C at the Σ11 (113)[1-10] STGB of Ir (fcc), interstitial, 2.72 solute atoms/nm²
functional: r²SCAN
shortest C-Ir distance: 1.97 Å
Bader charge of the C solute: -0.60 e
expansion normal to the boundary, relative to the clean one: 0.14 Å